## intermetallic VNi5 (Cmmm)
DFT (PBEsol) results
min. optical phonon freq. at Γ (imag. as negative): 182.9 cm⁻¹

## lanthanum palladium nickel germanide LaPdNiGe2 (P4/nmm)
DFT (PBEsol) results
min. optical phonon freq. at Γ (imag. as negative): 82.09 cm⁻¹

## tantalum vanadium silicide Ta2VSi2 (P4/mbm)
PET-OMat-S (machine-learned potential) results
min. optical phonon freq. at Γ (imag. as negative): 82.60 cm⁻¹

## barium zinc selenide BaZnSe2 (P4_2/m)
DFT (PBEsol) results
min. optical phonon freq. at Γ (imag. as negative): 45.99 cm⁻¹